First-principles data

Fe$_{7}$Zr$_{6}$ [R$\bar{3}$m, rhombohedral] was studied in PBEsol+SOC, where its total magnetic moment per atom equals 0.64 μB per atom.
Within r2SCAN, P$_{\mathrm{C}}$ in ordered Ta$_{2}$Ga$_{0.5}$Al$_{0.5}$C [P$\bar{6}$m2, hexagonal] (1 out of 8) (remark: doubtful) is found to have an energy of substitution of 2.46 eV.
CoBa$_{2}$N$_{2}$ [C2/m, monoclinic] was studied in HISS, where its total magnetic moment per atom equals 0.40 μB per atom.
A neutral V vacancy (site 1 of 2) in V2W [P63/mmc] (36-atom cell, V-rich) was studied in PET-MAD-S 1.6 (machine-learned potential), where its E$_{form}$ equals 1.90 eV.
Within HSE06, V$_{\mathrm{Sn}}$ (q = 0) in Sn$_{2}$AlHf$_{5}$ [C2/c, monoclinic] (calculated in a cell of 32 atoms) is found to have a near-Fermi-level density of states (DOS, window half-width ≈ 0.4 eV) of 0.659 states/eV per atom.
Within HSE06, Ag3Pd3Cd2 [Fmmm] is found to have a computed VBM–CBM gap of 0.00 eV.
Sc$_{\mathrm{In}}$ (q = 0) (site 3 of 3) in In$_{3}$Sc$_{2}$YN$_{6}$ [Pmm2, orthorhombic] (24-atom cell, chemical potentials of the pure elements) was studied in SevenNet-0 (machine-learned potential), where its E$_{form}$ equals -4.37 eV.
Within PBEsol, Ni$_{2}$Nb [Cmcm, orthorhombic] is found to have a unit-cell edge length a of 7.779 Å, a b of 4.466 Å, a c of 4.418 Å, a ρ$_{calc}$ of 9.102 g/cc, a mean nearest-neighbour distance of 2.523 Å and a separation of the closest pair of atoms of 2.523 Å.
Within r2SCAN, the (010) facet of MoW$_{6}$ [Fmmm, orthorhombic] (8.9-Å-thick slab) is found to have a mean nearest-neighbour distance of 2.675 Å, an extent of the slab's atomic coordinates along the surface normal of 6.579 Å and a separation of the closest pair of atoms of 2.662 Å.
ZnCaGe$_{2}$N$_{4}$ [I$\bar{4}$, tetragonal] was studied in HSE06, where its m$_{e}$* equals 0.22 m_e.
Within N12, O$_{\mathrm{i}}$ (q = 0) in Ni$_{8}$Fe$_{4}$Y [C2/m, monoclinic] (26-atom cell, chemical potentials of the pure elements) (remark: doubtful: it includes the strain energy of another functional's geometry) is found to have an E$_{form}$ of -1.32 eV.
Br$_{\mathrm{Li}}$ (q = 0) in PdLi$_{2}$Br$_{6}$ [P$\bar{3}$1m, trigonal] (27-atom cell, chemical potentials of the pure elements) was studied in PET-OMat-S+D3(BJ) (machine-learned potential), where its E$_{form}$ equals 4.96 eV.
In$_{\mathrm{Zn}}$ in SnZnMg [Cmc2$_{1}$, orthorhombic] (1 out of 8) was studied in LDA (remark: doubtful: it includes the strain energy of another functional's geometry), where its energy of substitution equals 0.33 eV.
Cr3Si-type AlNb$_{3}$ was studied in BEEF-vdW, where its near-Fermi-level density of states (DOS, window half-width ≈ 0.4 eV) equals 1.289 states/eV per atom.
Within PET-MAD-S 1.6 (machine-learned potential), W$_{4}$Ta$_{3}$ [I4/mmm, tetragonal] is found to have an E$_{f}$ of -0.07 eV/atom.
Hf$_{\mathrm{Rh}}$ in A15 RhCr$_{3}$ (25% Hf doping) was studied in optB86b-vdW, where its near-Fermi-level density of states (DOS, window half-width ≈ 0.4 eV) equals 1.247 states/eV per atom.
Within r2SCAN+rVV10, V$_{\mathrm{Co}}$ (q = 0) (14-fold site) in Co$_{6}$Fe$_{5}$Si [Immm, orthorhombic] (calculated in a cell of 24 atoms) is found to have a near-Fermi-level density of states (DOS, window half-width ≈ 0.4 eV) of 0.317 states/eV per atom, a DOS spin polarization near E$_{F}$ of -6.44 %, a total spin magnetic moment of the cell of 48.23 μ_B and a maximum spin magnetic moment on a single atom of 3.162 μ_B.
A (11$\bar{2}$0) slab of Y$_{3}$C (thickness ≈ 7 Å, Lu substituted for the outermost Y) was studied in HSE06, where its work function equals 2.86 eV.
Within r2SCAN, La$_{\mathrm{Y}}$ (q = 0) (site 3 of 3) in Y$_{5}$LaAs$_{6}$ [C2/m, monoclinic] (36-atom cell, chemical potentials of the pure elements) is found to have an E$_{form}$ of 0.18 eV.
Within MS1, V$_{\mathrm{Se}}$ (q = 0) (next to 3 Al) in a sheet of AlInSe$_{3}$ (calculated in a cell of 45 atoms) (remark: doubtful) is found to have an electron affinity χ of 5.59 eV.
A neutral Mn vacancy in MnWO4 [Cmcm] (36-atom cell) was studied in HSE06 (remark: not the ground state), where its computed largest energy gap near the Fermi level equals 1.331 eV, its computed highest occupied to lowest unoccupied eigenvalue gap equals 0.116 eV, its total spin magnetic moment of the cell equals 23 μ_B and its maximum spin magnetic moment on a single atom equals 4.290 μ_B.
Within PBEsol, PtPdNb$_{3}$Ta$_{3}$ [R3, rhombohedral] is found to have a V/N of 16.9 Å^3/atom.
Within r2SCAN+D3(BJ)-ATM, a two-dimensional crystal of HgCa$_{2}$Br$_{6}$ [C2/m, monoclinic] (3-layer slab) is found to have a cleaving energy of 0.16 J m⁻².
Within HSE06, NiMnPd$_{6}$S$_{8}$ [P2/m, monoclinic] is found to have a maximum spin magnetic moment on a single atom of 4.326 μ_B.
Within PET-OMat-S (machine-learned potential), InZrSeS [R3m, rhombohedral] is found to have a bulk modulus K of 30 GPa.
Within HSE06, the (010) facet of Ga$_{2}$Rh$_{2}$Sr [Fddd, orthorhombic] (10.5-Å-thick slab) is found to have a work function of 3.86 eV.
Within HISS, Li$_{\mathrm{Ni}}$ in NiFeZr$_{4}$ [I422, tetragonal] (1 out of 4) (remark: doubtful: the cell isn't fully relaxed) is found to have a near-Fermi-level density of states (DOS, window half-width ≈ 0.4 eV) of 0.665 states/eV per atom.
Within r2SCAN, ordered Ba$_{0.5}$Sr$_{1.5}$Ca$_{2}$Bi$_{2}$S [Amm2, orthorhombic] is found to have a m$_{e}$* of 0.26 m_e.
A two-dimensional crystal of CaOCl [C2/m, monoclinic] (1L) was studied in rVV10, where its computed direct gap E$_{g}$,dir equals 2.942 eV.
Within HSE06, Nb$_{\mathrm{i}}$ (q = 0) in Nb$_{2}$NiS$_{6}$ [C2/m, monoclinic] (27-atom cell, chemical potentials of the pure elements) (remark: doubtful: it includes the strain energy of another functional's geometry) is found to have an E$_{form}$ of -0.71 eV.
The (11$\bar{2}$0) facet of Ti$_{2}$MgC [R$\bar{3}$m, rhombohedral] (6.1-Å-thick slab) was studied in r2SCAN, where its surface energy per unit area equals 2.23 J m⁻².
Ga$_{2}$In$_{6}$Ba [P4/mmm, tetragonal] was studied in r2SCAN, where its computed VBM–CBM gap equals 0.00 eV.